Calculated properties

Co3Pd3Sb2 (P4mm, No. 99) was studied in PBEsol, where its formation energy per atom equals -0.11 eV per atom.
Al3As8B5 (P3m1, No. 156) was studied in MACE-MPA-0 (machine-learned potential) (remark: doubtful: it includes the strain energy of another functional's geometry), where its formation energy per atom equals 0.21 eV per atom.
Within rev-vdW-DF2, HfPtSe4 (P2/m, No. 10) is found to have a formation energy per atom of -0.80 eV per atom.
Within MACE-MPA-0 (machine-learned potential), Co3Ge3PtSi (Pm, No. 6) is found to have a formation energy per atom of -0.36 eV per atom.
SSeZr (P3m1, No. 156) was studied in PBE+D3(BJ), where its formation energy per atom equals -1.51 eV per atom.
Within LDA, Ga3NPSb (Imm2, No. 44) (remark: doubtful: it includes the strain energy of another functional's geometry) is found to have a formation energy per atom of -0.08 eV per atom.
CuPbTe2 (P4/mmm, No. 123) was studied in r2SCAN, where its formation energy per atom equals 0.02 eV per atom.
Within PBEsol, La2PbSnO6 (R-3) (remark: doubtful: it includes the strain energy of another functional's geometry) is found to have a formation energy per atom of -2.48 eV per atom.